HoY3Fe4Ge8O28 (P1), interstitial Be; r2SCAN+U (remark: 4f moments left out); binding energy E_b of one inserted Be atom 2.11 eV; ΔV on adding one Be atom 17.1 Å^3; change in total magnetic moment of the cell on adding one Be atom 2 μ_B
monoclinic CaNi₃Sb₂ (#12); r2SCAN; density ρ 7.19 g/cc; signed distance to the hull of all other phases (positive above) 19 meV per atom; cohesive energy per atom 3.96 eV per atom; N(E_F) 0.56 per eV per atom